First-principles data

Q: What does HSE06 give for Cs₂Se (space group #194)?
A: The calculated least direct gap is 2.96 eV.

Q: What does r2SCAN+rVV10 give for Ca2AuAs (space group R-3m)?
A: The volume is 26.9 Å³ per atom.

Q: What does PBE give for LiYAsH (space group #187)?
A: The calculated band gap is 0.95 eV.

Task: estimate the r²SCAN result for GdBiV2O8 (space group I-4).
Answer: formation energy -2.67 eV per atom

Task: estimate the PBE result for LuHfNbO₆ (space group #7).
Answer: magnetic moment 0.00 μB per atom

Task: estimate the HSE06 result for CsKSe (space group #189).
Answer: calculated band gap 2.67 eV

Task: estimate the r2SCAN+D4 result for C3O3N3Br3 (space group Fmm2).
Answer: volume 17.6 Å³ per atom

Q: What does r2SCAN+U give for Sr₁₀Mn₇Re₈O₄₄ (space group #147)?
A: The volume is 14.2 Å³ per atom.

Q: What does r²SCAN give for NaCuMnTe₂ (space group #194)?
A: The volume is 25.6 Å³ per atom.

Task: estimate the r2SCAN+rVV10 result for 1T-NiTe₂ (space group #164).
Answer: density 7.68 g/cm³, cohesive energy 3.55 eV/atom and states at Fermi level 0.52 per eV per atom
In the lab, it shows a density of 7.575 g/cm³ (melonite, X-ray density).

Q: What does r²SCAN give for KZn₂PS (space group #107) (gap: G0W0, wavelength: 589, thickness: 500)?
A: The calculated Kane energy of the transition across the least direct gap is 1.70 eV.

Q: What does r²SCAN give for Cs₃Au₃Sb₂ (space group #166)?
A: The electronic permittivity is 6.97, the lowest optical vibration at Γ is 22 cm⁻¹ and the highest vibration at Γ, with the longitudinal shift is 186 cm⁻¹.